First-principles data

r2SCAN predicts that tetragonal C$_2$N$_{10}$Sr$_{11}$ (P4$_2$/mnm, #136) has an elastic stiffness C11 of 82.8 GPa, an elastic stiffness C12 of 52.9 GPa, an elastic stiffness C13 of 38.2 GPa, an elastic stiffness C33 of 117 GPa, an elastic stiffness C44 of 19.4 GPa and an elastic stiffness C66 of 34.9 GPa. r2SCAN predicts that monoclinic N$_6$Na$_3$TiU$_2$ (C2/m, #12) has an elastic stiffness C44 of 32.7 GPa, an elastic stiffness C55 of 33.0 GPa, an elastic stiffness C66 of 62.7 GPa, an elastic stiffness C15 of 14.2 GPa, an elastic stiffness C25 of -15.9 GPa and an elastic stiffness C35 of -0.9 GPa. r2SCAN predicts that tetragonal AuIn$_3$Rh$_4$ (P4/mmm, #123) has an elastic stiffness C11 of 286 GPa, an elastic stiffness C12 of 92.1 GPa, an elastic stiffness C13 of 157 GPa, an elastic stiffness C33 of 219 GPa, an elastic stiffness C44 of 97.1 GPa and an elastic stiffness C66 of 29.9 GPa. r2SCAN gives rhombohedral CrIr$_2$Pd (R$\bar{3}$m, #166) an elastic stiffness C11 of 494 GPa, an elastic stiffness C12 of 161 GPa, an elastic stiffness C13 of 127 GPa, an elastic stiffness C33 of 466 GPa, an elastic stiffness C44 of 91.5 GPa and an elastic stiffness C14 of 22.8 GPa. r2SCAN predicts that Ti3Cu2Ga4 (C2/m) has an elastic stiffness C44 of 90.3 GPa, an elastic stiffness C55 of 80.7 GPa, an elastic stiffness C66 of 88.1 GPa, an elastic stiffness C15 of -12.0 GPa, an elastic stiffness C25 of -6.5 GPa and an elastic stiffness C35 of -17.4 GPa. r2SCAN predicts that cubic Ag$_2$InMg (Fm$\bar{3}$m, #225) has an elastic stiffness C11 of 89.9 GPa, an elastic stiffness C12 of 75.3 GPa and an elastic stiffness C44 of 56.2 GPa. r2SCAN gives orthorhombic Cl$_8$LiNb$_3$ (Cmce, #64) an elastic stiffness C44 of 15.8 GPa, an elastic stiffness C55 of 12.3 GPa and an elastic stiffness C66 of 10.8 GPa. r2SCAN predicts that hexagonal SiTaTi (P$\bar{6}$2m, #189) has an elastic stiffness C11 of 325 GPa, an elastic stiffness C12 of 117 GPa, an elastic stiffness C13 of 137 GPa, an elastic stiffness C33 of 280 GPa and an elastic stiffness C44 of 123 GPa. r2SCAN gives rhombohedral F$_6$PdSn (R$\bar{3}$, #148) an elastic stiffness C11 of 46.1 GPa, an elastic stiffness C12 of 1.1 GPa, an elastic stiffness C13 of 25.2 GPa, an elastic stiffness C33 of 63.7 GPa, an elastic stiffness C44 of 38.3 GPa and an elastic stiffness C14 of -17.9 GPa. r2SCAN gives NbVCrRu (P4mm) an elastic stiffness C11 of 337 GPa, an elastic stiffness C12 of 76.7 GPa, an elastic stiffness C13 of 90.8 GPa, an elastic stiffness C33 of 375 GPa, an elastic stiffness C44 of 65.4 GPa and an elastic stiffness C66 of 74.4 GPa. r2SCAN gives monoclinic LuO$_7$Si$_2$Y (C2, #5) an elastic stiffness C46 of 27.4 GPa. r2SCAN gives Ca2Pd3CuAl4 (P-4m2) an elastic stiffness C11 of 124 GPa, an elastic stiffness C12 of 60.8 GPa, an elastic stiffness C13 of 84.8 GPa, an elastic stiffness C33 of 109 GPa, an elastic stiffness C44 of 17.7 GPa and an elastic stiffness C66 of 18.2 GPa. r2SCAN predicts that Ti4IrIn (C2/m) has an elastic stiffness C11 of 227 GPa, an elastic stiffness C12 of 118 GPa, an elastic stiffness C13 of 97.8 GPa, an elastic stiffness C22 of 216 GPa, an elastic stiffness C23 of 116 GPa and an elastic stiffness C33 of 213 GPa. r2SCAN predicts that tetragonal Ca$_2$Ga$_5$Zn$_3$ (P$\bar{4}$m2, #115) has an elastic stiffness C11 of 100 GPa, an elastic stiffness C12 of 34.8 GPa, an elastic stiffness C13 of 49.5 GPa, an elastic stiffness C33 of 116 GPa, an elastic stiffness C44 of 28.7 GPa and an elastic stiffness C66 of 33.3 GPa. r²SCAN+rVV10 gives orthorhombic Sb$_2$ScY$_3$ (Immm, #71) an elastic stiffness C11 of 102 GPa, an elastic stiffness C12 of 46.6 GPa, an elastic stiffness C13 of 36.3 GPa, an elastic stiffness C22 of 98.1 GPa, an elastic stiffness C23 of 48.7 GPa and an elastic stiffness C33 of 141 GPa. r2SCAN predicts that rhombohedral F$_6$PbZn (R$\bar{3}$, #148) has an elastic stiffness C11 of 47.1 GPa, an elastic stiffness C12 of -2.7 GPa, an elastic stiffness C13 of 25.8 GPa, an elastic stiffness C33 of 76.8 GPa, an elastic stiffness C44 of 39.0 GPa and an elastic stiffness C14 of -17.4 GPa. r2SCAN gives orthorhombic AsCaGa (Pnma, #62) an elastic stiffness C44 of 32.3 GPa, an elastic stiffness C55 of 29.9 GPa and an elastic stiffness C66 of 34.4 GPa. r2SCAN gives orthorhombic AlIn$_5$Zr$_6$ (Immm, #71) an elastic stiffness C44 of 86.2 GPa, an elastic stiffness C55 of 57.8 GPa and an elastic stiffness C66 of 86.2 GPa. r²SCAN+rVV10 predicts that monoclinic C$_{12}$H$_8$N$_4$O$_{14}$Pr$_2$ (C2/c, #15) has an elastic stiffness C46 of -5.1 GPa. r²SCAN+rVV10 predicts that BaAu2InSe4 (I222) has an elastic stiffness C11 of 91.4 GPa, an elastic stiffness C12 of 42.1 GPa, an elastic stiffness C13 of 26.5 GPa, an elastic stiffness C22 of 62.0 GPa, an elastic stiffness C23 of 25.3 GPa and an elastic stiffness C33 of 50.4 GPa. r2SCAN predicts that LiTmSiO4 (Pnma) has an elastic stiffness C11 of 156 GPa, an elastic stiffness C12 of 70.7 GPa, an elastic stiffness C13 of 43.9 GPa, an elastic stiffness C22 of 206 GPa, an elastic stiffness C23 of 64.8 GPa and an elastic stiffness C33 of 179 GPa. r2SCAN predicts that monoclinic Cu$_2$Se$_5$Sr$_2$Zr (C2/m, #12) has an elastic stiffness C46 of 6.4 GPa. r²SCAN+U gives Ag2CrF6 (P-1) an elastic stiffness C11 of 53.9 GPa, an elastic stiffness C12 of 34.5 GPa, an elastic stiffness C13 of 33.5 GPa, an elastic stiffness C22 of 51.6 GPa, an elastic stiffness C23 of 36.7 GPa and an elastic stiffness C33 of 84.0 GPa. r2SCAN predicts that tetragonal As$_2$NiZr (P4/nmm, #129) has an elastic stiffness C11 of 221 GPa, an elastic stiffness C12 of 90.9 GPa, an elastic stiffness C13 of 105 GPa, an elastic stiffness C33 of 200 GPa, an elastic stiffness C44 of 69.1 GPa and an elastic stiffness C66 of 74.3 GPa.